Within rSCAN, a neutral rubidium monovacancy (V_Rb) in tetragonal Cl₂F₂RbSc (space group P4/mmm, No. 123) (24-atom cell, from the pure elements) (remark: doubtful: it includes the strain energy of another functional's geometry) is found to have a ΔEf of 5.86 eV.

Within HSE06, a neutral antimony monovacancy (V_Sb) (site 7 of 8) in monoclinic Ga₅Al₃Sb₈ (gallium aluminum antimonide) (space group Cm, No. 8) (48-atom cell, from the pure elements) (remark: doubtful: it includes the strain energy of another functional's geometry) is found to have a ΔEf of 3.72 eV.

A neutral Sn vacancy (site 3 of 3) in Sn3Ge7Si6 (space group Cm) (32-atom cell, from the pure elements) was studied in PET-MAD-S 1.6 (machine-learned potential), where its ΔEf equals 1.64 eV.

A neutral S vacancy (site 1 of 4) in kingstonite (Rh3S4) (space group C2/m) (42-atom cell, S-rich) was studied in r2SCAN, where its ΔEf equals 2.66 eV.

A neutral native platinum interstitial (Ptᵢ) in monoclinic GeIr₂Pt₆Si₇ (space group Pm, No. 6) (32-atom cell, from the pure elements) was studied in LDA (remark: doubtful: it includes the strain energy of another functional's geometry), where its ΔEf equals 1.50 eV.

A neutral carbon monovacancy (V_C) (next to 2 Ta and 4 Zr) in monoclinic Zr₂Ta₂WC₅ (zirconium tantalum tungsten carbide) (space group C2/m, No. 12) (30-atom cell, from the pure elements) was studied in r²SCAN+SOC (remark: doubtful: it includes the strain energy of another functional's geometry), where its ΔEf equals 0.70 eV.

Within r2SCAN, a neutral Ga vacancy in Ga2TaSbO8 (space group Cmmm) (24-atom cell, from the pure elements) is found to have a ΔEf of 10.65 eV.

Within HSE06, a neutral titanium monovacancy (V_Ti) in triclinic CuTiO₃ (copper titanium oxide) (space group P1̄, No. 2) (30-atom cell, from the pure elements) (remark: doubtful: it includes the strain energy of another functional's geometry) is found to have a ΔEf of 14.94 eV.